Calculated properties

Formula, Symmetry, Case, Theory, Remark, Result
FeGa, #221, "point defect Pb_Ga, 1 of 16 replaced", DFT (r2SCAN), -, "near-Fermi-level density of states (DOS, window half-width ≈ 0.4 eV) 0.766 states/eV per atom; DOS spin polarization near EF -68.64 %; largest atomic spin magnetic moment 2.557 Bohr magnetons"
cubic Laves phase Ir2Sr, -, -, LAK, "doubtful: the average over energy may be far from the value at the Fermi level itself, and can even change the other way", "near-Fermi-level density of states (DOS, window half-width ≈ 0.4 eV) 0.890 states/eV per atom"
NbTa3, #225, "point defect W_Ta (next to 4 Nb and 4 Ta), 1 of 24 replaced", DFT (PBE), -, "near-Fermi-level density of states (DOS, window half-width ≈ 0.4 eV) 1.281 states/eV per atom"
romarchite (tin monoxide), -, "point defect Ga_Sn, 1 of 16 replaced", DFT (r2SCAN), -, "near-Fermi-level density of states (DOS, window half-width ≈ 0.4 eV) 0.084 states/eV per atom"